Calculated properties

1. Sr<sub>2</sub>MnFeO<sub>6</sub> (No. 123): r2SCAN (remark: doubtful: it includes the strain energy of another functional's geometry) formation energy -2.45 eV per atom
2. WMoCo<sub>6</sub> (No. 187): PBE formation energy -0.04 eV per atom
3. AgF<sub>2</sub> (No. 225): LDA (remark: doubtful: it includes the strain energy of another functional's geometry) formation energy -1.08 eV per atom; vs experiment: AgF2 (Pbca): formation enthalpy = -370 kJ/mol (298 K)
4. LiAsO<sub>2</sub> (No. 99): PBE (remark: doubtful: it includes the strain energy of another functional's geometry) formation energy -1.28 eV per atom